Simulation summary

r2SCAN meta-GGA gives Ca2B2O5 (space group P-1) a shear modulus μ of 39 GPa and a modulus of elasticity in tension of 103 GPa.

HSE06 hybrid DFT predicts that rhombohedral Cs2WO4 (cesium tungstate) (space group No. 160) has a calculated band gap E_g of 5.56 eV.